a-Al0.51Ge0.28Si0.21O1.745 was studied in r2SCAN with HSE06's shift (remark: a learned potential made the glass), where its calculated Eg (Tauc) equals 5.04 eV and its RI at 633 nm equals 1.634.
Within r2SCAN with HSE06's shift, a-Ge34Te66 (remark: a learned potential made the glass; this method failed a lab check: Tauc gap, between like materials) is found to have a calculated Eg (Tauc) of 0.474 eV.
Within r2SCAN, a-La0.92Hf0.08O1.54 (remark: a learned potential made the glass) is found to have a static dielectric constant of 26.9.
a-Ge44Sb14Se18Te24 was studied in r2SCAN+rVV10 (remark: a learned potential made the glass), where its material density equals 5.357 g/cc, its Young's modulus of elasticity equals 30.8 GPa, its mean coordination equals 3.09, its average bond length equals 2.630 Å and its energy of formation ΔEf equals 0.0180 eV atom⁻¹.
Within r2SCAN with HSE06's shift, amorphous Sb19Ge13Se40Te28 (remark: a learned potential made the glass; this method failed a lab check: Tauc gap, between like materials) is found to have a calculated Eg (Tauc) of 1.03 eV.
amorphous In70Mg17Si13 oxide was studied in r2SCAN (remark: a learned potential made the glass), where its static dielectric constant equals 13.6.
a-Ba0.23Te0.77O1.77 was studied in r2SCAN (remark: a learned potential made the glass), where its static dielectric constant equals 18.9.
a-La0.68Al0.13Si0.13Ti0.06O1.595 was studied in r2SCAN+rVV10 (remark: a learned potential made the glass), where its material density equals 5.468 g/cc, its Young's modulus of elasticity equals 80.2 GPa, its average cation coordination number equals 6.07, its average bond length equals 2.325 Å and its energy of formation ΔEf equals -3.58 eV atom⁻¹.
a-Ti0.48Ta0.25Ge0.2Nb0.07O2.16 was studied in r2SCAN with HSE06's shift (remark: a learned potential made the glass), where its calculated Eg (Tauc) equals 4.40 eV and its RI at 633 nm equals 2.152.
amorphous Ge85Al10La5 oxide was studied in r2SCAN (remark: a learned potential made the glass), where its static dielectric constant equals 7.48.
a-As31Se38Te31 was studied in r2SCAN+rVV10 (remark: a learned potential made the glass), where its material density equals 4.980 g/cc, its Young's modulus of elasticity equals 17.2 GPa, its mean coordination equals 2.36, its average bond length equals 2.547 Å and its energy of formation ΔEf equals 0.0283 eV atom⁻¹.
Within r2SCAN+rVV10, amorphous Ta59Zr28Hf13 oxide (remark: a learned potential made the glass) is found to have a material density of 7.484 g/cc, a Young's modulus of elasticity of 114 GPa, an average cation coordination number of 6.09, an average bond length of 2.037 Å and an energy of formation ΔEf of -3.28 eV atom⁻¹.
a-In7S76Sn11Te6 was studied in r2SCAN with HSE06's shift (remark: a learned potential made the glass), where its RI at 1550 nm equals 2.612.
a-Al0.77B0.23OxNy (N/(N+O) = 0.2) was studied in r2SCAN (remark: a learned potential made the glass), where its static dielectric constant equals 7.90.
Within r2SCAN with HSE06's shift, amorphous Sn28Ga27In27Zn18 oxide (remark: a learned potential made the glass) is found to have a RI at 633 nm of 2.045.
a-Zr0.61Hf0.23Al0.16O1.92 was studied in r2SCAN (remark: a learned potential made the glass), where its static dielectric constant equals 20.6.
a-In0.38Zn0.31Ga0.24Sn0.07O1.38 was studied in r2SCAN+rVV10 (remark: a learned potential made the glass), where its material density equals 6.154 g/cc, its Young's modulus of elasticity equals 108 GPa, its average cation coordination number equals 4.98, its average bond length equals 2.048 Å and its energy of formation ΔEf equals -1.77 eV atom⁻¹.
Within a learned potential, a-As27Ge18Te55 is found to have a mass density ρm of 5.196 g/cc, a number of atoms per unit volume of 30.24 atoms/nm³ and a mean coordination number ⟨r⟩ of 2.717.
Within r2SCAN with HSE06's shift, a-Hf0.67La0.22Al0.11OxNy (N/(N+O) = 0.42) (remark: a learned potential made the glass) is found to have a calculated Eg (Tauc) of 3.30 eV and a RI at 633 nm of 2.325.
a-In0.91Sn0.09O1.545 was studied in r2SCAN (remark: a learned potential made the glass), where its static dielectric constant equals 15.5.
a-Si0.39Sr0.39Ta0.22OxNy (N/(N+O) = 0.23) was studied in r2SCAN (remark: a learned potential made the glass), where its per-atom formation energy equals -2.647 eV atom⁻¹.
Within r2SCAN with HSE06's shift, a-As26S31Se43 (remark: a learned potential made the glass) is found to have a RI at 1550 nm of 2.582.
Within r2SCAN+rVV10, amorphous Si62B38 oxynitride with 41% N (remark: a learned potential made the glass) is found to have a material density of 2.338 g/cc, a Young's modulus of elasticity of 103 GPa, an average cation coordination number of 3.55, an average bond length of 1.595 Å and an energy of formation ΔEf of -1.96 eV atom⁻¹.
a-Hf0.48Zr0.4Sc0.12O1.94 was studied in r2SCAN with HSE06's shift (remark: a learned potential made the glass), where its calculated Eg (Tauc) equals 5.26 eV and its RI at 633 nm equals 2.142.
amorphous Ge64Si21Ti9Bi6 oxide was studied in r2SCAN with HSE06's shift (remark: a learned potential made the glass), where its calculated Eg (Tauc) equals 5.05 eV and its RI at 633 nm equals 1.658.
a-Hf0.78Mg0.22O1.78 was studied in r2SCAN with HSE06's shift (remark: a learned potential made the glass), where its calculated Eg (Tauc) equals 5.58 eV and its RI at 633 nm equals 2.037.
a-Ag25Ga21Se54 was studied in r2SCAN+rVV10 (remark: a learned potential made the glass), where its material density equals 5.805 g/cc, its Young's modulus of elasticity equals 36.6 GPa, its mean coordination equals 4.05, its average bond length equals 2.594 Å and its energy of formation ΔEf equals -0.344 eV atom⁻¹.
a-Si0.69Mg0.31OxNy (N/(N+O) = 0.64) was studied in r2SCAN with HSE06's shift (remark: a learned potential made the glass), where its calculated Eg (Tauc) equals 4.89 eV and its RI at 633 nm equals 1.870.
Within r2SCAN+rVV10, amorphous Ga30Ge20Sb20Te30 (remark: a learned potential made the glass) is found to have a material density of 5.571 g/cc, a Young's modulus of elasticity of 44.7 GPa, a mean coordination of 3.50, an average bond length of 2.658 Å and an energy of formation ΔEf of -0.0665 eV atom⁻¹.
a-Hf0.62Zr0.38O2 was studied in r2SCAN with HSE06's shift (remark: a learned potential made the glass), where its calculated Eg (Tauc) equals 5.20 eV and its RI at 633 nm equals 2.118.
Within r2SCAN, amorphous Ni82B12Mo6 (remark: a learned potential made the glass) is found to have a material density of 8.856 g/cc, a mean coordination of 12.1, an average bond length of 2.431 Å and an energy of formation ΔEf of 0.0274 eV atom⁻¹.
a-As32Si10Te58 was studied in r2SCAN with HSE06's shift (remark: a learned potential made the glass; this method failed a lab check: Tauc gap, between like materials), where its calculated Eg (Tauc) equals 0.886 eV.